Simulation summary

Compound & Symmetry & System & expt. & Functional & Remark & Result \\
\hline
rhombohedral B$_{2}$O$_{6}$PtSr & R-3 & In-on-B substitution (In$_\text{B}$), 1 in 8 & - & r2SCAN+rVV10 & - & substitutional energy 3.96 eV \\
rhombohedral Ca$_{4}$S$_{3}$ & R-3m & (10-11) surface, 3.4 Å film & - & LDA & doubtful: it includes the strain energy of another functional's geometry & surface energy γ 0.86 J/m2 \\
orthorhombic Nb$_{13}$Ti$_{3}$ & Amm2 & Sc-on-Ti substitution (Sc$_\text{Ti}$) (next to 12 Nb and 2 Ti), 1 in 6 & - & r²SCAN & - & unit-cell parameter a 6.612 angstrom; cell parameter along the b axis 9.360 angstrom; cell parameter along the c axis 9.317 angstrom; avg. dopant–NN distance (14 neighbors) 3.107 angstrom; change in cell volume per atom 0.927 % \\
rhombohedral IrNi$_{3}$Sc$_{2}$ & R-3m & La-on-Sc substitution (La$_\text{Sc}$), 1 in 8 & - & r²SCAN & - & average DOS within approximately ±0.4 eV of the Fermi level 0.799 states/eV per atom \\
Sr2SiO4 & Fddd & (010) surface, 10.2 Å film & - & PBEsol & - & IP 4.91 eV \\
hexagonal Mg$_{15}$Sc & P-6m2 & Li-on-Mg substitution (Li$_\text{Mg}$) (site 3 of 5), 1 in 45 & - & PBEsol & - & average DOS within approximately ±0.4 eV of the Fermi level 0.494 states/eV per atom \\
rhombohedral ordered In$_{0.2}$Ga$_{0.8}$P$_{0.4}$Sb$_{0.6}$ & R3m & - & - & PBEsol & - & average DOS within approximately ±0.2 eV of the Fermi level 0.035 states/eV per atom \\
tetragonal ordered Hf$_{0.2}$Zr$_{0.8}$Zn & P4/mmm & - & - & r2SCAN+rVV10 & - & average DOS within approximately ±0.4 eV of the Fermi level 0.419 states/eV per atom \\
FeCo2 & P-3m1 & (10-10) surface, 10.2 Å film & - & EAM (force field) & - & surface energy γ 2.08 J/m2 \\
cubic UV$_{2}$ & Fd-3m & neutral vacancy on the U sublattice (v$_\text{U}$), 24-atom cell & - & r²SCAN & doubtful: the average over energy may be far from the value at the Fermi level itself, and can even change the other way & average DOS within approximately ±0.4 eV of the Fermi level 1.777 states/eV per atom \\
MgLaRu & P31m & Au substituting for Ru (next to 3 La and 6 Mg), 1 in 9 & - & r²SCAN & - & average DOS within approximately ±0.4 eV of the Fermi level 0.518 states/eV per atom \\
orthorhombic MgRh$_{2}$Si & Cmcm & (001) surface, 17.5 Å film & - & r²SCAN & - & average DOS within approximately ±0.2 eV of the Fermi level 0.433 states/eV per atom \\
orthorhombic ordered AlP$_{0.125}$As$_{0.75}$Sb$_{0.125}$ & Pmm2 & - & - & TM & - & computed largest energy gap near the Fermi level 1.023 eV; computed gap between the highest occupied and lowest unoccupied levels 1.023 eV \\
Ga3BN2P2 & P3m1 & - & - & r2SCAN+SOC & - & average DOS within approximately ±0.2 eV of the Fermi level 0.049 states/eV per atom \\
tetragonal CuIn$_{2}$PSe$_{2}$ & I-4m2 & Cd-on-Cu substitution (Cd$_\text{Cu}$), 1 in 5 & - & r2SCAN+D3(BJ) & - & computed gap between the highest occupied and lowest unoccupied levels 0.000 eV \\
monoclinic HfSe$_{4}$Te & P2/m & free-standing 2D crystal, 2 layers & - & HSE06+D3(BJ) & - & electron affinity (EA) 4.47 eV \\
SrLaCoH6 & F-43m & (110) surface, 5.1 Å film & - & PBEsol+SOC & - & average DOS within approximately ±0.2 eV of the Fermi level 0.354 states/eV per atom; maximum site-projected spin moment 0.103 Bohr magnetons; maximum magnitude of the site-projected orbital moment 0.005 Bohr magnetons \\
tetragonal Al$_{6}$Cu$_{2}$IrRu$_{3}$ & P4mm & neutral Ru antisite on the Al site (Ru$_\text{Al}$) (site 4 of 6), 48-atom cell & - & SG4 & - & average DOS within approximately ±0.4 eV of the Fermi level 0.502 states/eV per atom \\
Ca3Zn2Ga & P4/mmm & (110) surface, 5.1 Å film & - & r²SCAN & doubtful & average DOS within approximately ±0.2 eV of the Fermi level 0.646 states/eV per atom \\
cubic AlMgNi$_{2}$ & Fm-3m & - & - & HISS & - & average DOS within approximately ±0.4 eV of the Fermi level 0.397 states/eV per atom \\
SrSnO3 & Imma & - & SrSnO3 (Pnma): band gap 3.93 eV & B3LYP & - & computed largest energy gap near the Fermi level 3.745 eV; computed gap between the highest occupied and lowest unoccupied levels 3.745 eV \\
orthorhombic ordered InP$_{0.5}$As$_{0.25}$Sb$_{0.25}$ & Amm2 & - & - & PBEsol & - & bulk modulus B 56 GPa \\
cubic Ca$_{3}$MgN & Pm-3m & Pb-on-Mg substitution (Pb$_\text{Mg}$), 1 in 8 & - & PBEsol & - & substitutional energy -1.83 eV \\
rhombohedral Cd$_{2}$S$_{5}$Se$_{2}$Zn$_{5}$ & R3m & neutral O at an interstitial site (O$_\text{i}$), 42-atom cell, from the pure elements & - & r²SCAN & - & defect formation energy 0.36 eV \\
KLiPdCl6 & P312 & (11-20) surface, 6.3 Å film & - & rSCAN & - & electron affinity (EA) 5.44 eV \\
SrRh2Zn & - & (11-20) film, about 11 Å thick (on the ordered crystal's own axes), with Ir for the outermost Rh & - & HSE06 & - & average DOS within approximately ±0.2 eV of the Fermi level 0.519 states/eV per atom \\
cubic NiRuY$_{2}$ & Fm-3m & (110) surface, 4.7 Å film & - & HSEsol & - & average DOS within approximately ±0.2 eV of the Fermi level 0.525 states/eV per atom \\
monoclinic AsIrSb & P2$_{1}$/c & (110) surface, 8.5 Å film & bulk AsIrSb (phase not stated): band gap 0.4 eV (ceramic, approximate thermal gap, sintered sample, data up to 800 K, resistivity versus temperature) & HSEsol & - & computed energy band gap 0.00 eV \\
tetragonal MnSb$_{2}$Zr$_{5}$ & I4/mcm & (100) surface, 11.0 Å film & - & PBEsol & - & WF 4.03 eV \\
tetragonal Rh$_{5}$SiZn$_{4}$ & P4/mmm & (110) surface, 8.3 Å film & - & EV93 & - & WF 4.17 eV \\
Pd$_{4}$PtRh & - & slab model of the (001) surface, about 13 Å thick (on the ordered crystal's own axes), with Ag for the outermost Pd & - & HSE06 & - & computed energy band gap 0.00 eV \\
Ni2Ge & P-62m & Zn substituting for Ge (site 1 of 2), 1 in 9 & - & r²SCAN & - & average DOS within approximately ±0.4 eV of the Fermi level 0.635 states/eV per atom \\